Calculated properties

Crystal & Symmetry & Case & Method & Result \\
\hline
Y$_{2}$ZrP$_{3}$ & I4/mmm & +0.5% biaxial strain in the (001) plane & HSE06 hybrid DFT & minimum optical phonon frequency ω$_{min}$ at the Γ point (imaginary modes negative) 106.4 cm-1 \\
Y3InN & Pm-3m & on the lattice of Sc3InN & MACE-MPA-0 (machine-learned potential) & minimum optical phonon frequency ω$_{min}$ at the Γ point (imaginary modes negative) 146.8 cm-1 \\
TlMgGaCl$_{6}$ & P312 & - & DFT (PBEsol) & minimum optical phonon frequency ω$_{min}$ at the Γ point (imaginary modes negative) 39.16 cm-1; average electronic part of the relative permittivity 3.346; n$_{∞}$ (orientational average) 1.829; extraordinary minus ordinary refractive index 0.010 \\
Pt$_{5}$Au & P4/mmm & -1.2% biaxial strain in the (001) plane & EAM (force field) & minimum optical phonon frequency ω$_{min}$ at the Γ point (imaginary modes negative) 47.27 cm-1 \\
Zr$_{3}$S$_{4}$Te$_{2}$ & P3m1 & -2% biaxial strain in the (0001) plane & r²SCAN+D3(BJ) & minimum optical phonon frequency ω$_{min}$ at the Γ point (imaginary modes negative) 21.07 cm-1 \\
CaYSbS & R3m & - & PET-OMat-S (machine-learned potential) & minimum optical phonon frequency ω$_{min}$ at the Γ point (imaginary modes negative) 113.2 cm-1 \\
LaSi3 & Pmmn & - & HSE06 hybrid DFT & minimum optical phonon frequency ω$_{min}$ at the Γ point (imaginary modes negative) 72.31 cm-1 \\
LiSr$_{2}$AsO & P4/mmm & - & DFT (PBEsol) & minimum optical phonon frequency ω$_{min}$ at the Γ point (imaginary modes negative) 73.59 cm-1 \\
AuAs & P4/nmm & - & rev-vdW-DF2 & minimum optical phonon frequency ω$_{min}$ at the Γ point (imaginary modes negative) -78.43 cm-1 \\
Cs$_{2}$ZnI$_{3}$Cl & Immm & - & r²SCAN+D4 & minimum optical phonon frequency ω$_{min}$ at the Γ point (imaginary modes negative) -110.6 cm-1; average electronic part of the relative permittivity 3.566; n$_{∞}$ (orientational average) 1.888 \\
W4S3Se5 & P3m1 & -2.4% biaxial strain in the (0001) plane & r²SCAN+D3(BJ) & minimum optical phonon frequency ω$_{min}$ at the Γ point (imaginary modes negative) 16.66 cm-1 \\
Bi$_{4}$As$_{2}$S$_{3}$ & P$\bar{3}$m1 & - & DFT-LDA & minimum optical phonon frequency ω$_{min}$ at the Γ point (imaginary modes negative) 24.46 cm-1 \\
MgPdO$_{3}$ & P6$_{3}$22 & - & r²SCAN+D3(BJ) & minimum optical phonon frequency ω$_{min}$ at the Γ point (imaginary modes negative) 175.4 cm-1; average electronic part of the relative permittivity 5.940; n$_{∞}$ (orientational average) 2.437 \\
CaCu4P2 & R-3m & +0.5% biaxial strain in the (0001) plane & HSE06 hybrid DFT & minimum optical phonon frequency ω$_{min}$ at the Γ point (imaginary modes negative) 78.64 cm-1 \\
cobalt monoboride & P$\bar{6}$m2 & - & DFT-LDA & minimum optical phonon frequency ω$_{min}$ at the Γ point (imaginary modes negative) 580.2 cm-1 \\
Mo$_{2}$ReSSe$_{5}$ & Cm & -1.6% biaxial strain in the (001) plane & r²SCAN+D3(BJ) & minimum optical phonon frequency ω$_{min}$ at the Γ point (imaginary modes negative) 65.86 cm-1 \\
Cs$_{3}$Au$_{2}$Br & Immm & at 1 GPa & HSE06 hybrid DFT & minimum optical phonon frequency ω$_{min}$ at the Γ point (imaginary modes negative) 23.52 cm-1 \\
aluminium orthovanadate & Fd$\bar{3}$m & - & r²SCAN+D3(BJ)-ATM & minimum optical phonon frequency ω$_{min}$ at the Γ point (imaginary modes negative) 154.0 cm-1; average electronic part of the relative permittivity 4.024; n$_{∞}$ (orientational average) 2.006; extraordinary minus ordinary refractive index 0.000 \\
SrW$_{2}$O$_{6}$ & C2/m & -1.5% biaxial strain in the (001) plane & HISS+SOC & minimum optical phonon frequency ω$_{min}$ at the Γ point (imaginary modes negative) 115.8 cm-1 \\
Cd$_{2}$Mg$_{4}$SOTe$_{4}$ & C2 & - & DFT (PBEsol) & minimum optical phonon frequency ω$_{min}$ at the Γ point (imaginary modes negative) 29.68 cm-1 \\
Hf5Se & C2/m & - & DFT (PBEsol) & minimum optical phonon frequency ω$_{min}$ at the Γ point (imaginary modes negative) 55.21 cm-1 \\
SnZrSi$_{2}$O$_{7}$ & C2 & - & DFT (PBEsol) & minimum optical phonon frequency ω$_{min}$ at the Γ point (imaginary modes negative) 47.72 cm-1; average electronic part of the relative permittivity 4.236; n$_{∞}$ (orientational average) 2.058 \\
SrCaIr4Ge4 & Cmmm & - & DFT (PBEsol) & minimum optical phonon frequency ω$_{min}$ at the Γ point (imaginary modes negative) 76.09 cm-1 \\
Sr$_{2}$NiCuSb$_{2}$ & P$\bar{6}$m2 & - & r2SCAN meta-GGA & minimum optical phonon frequency ω$_{min}$ at the Γ point (imaginary modes negative) 62.58 cm-1 \\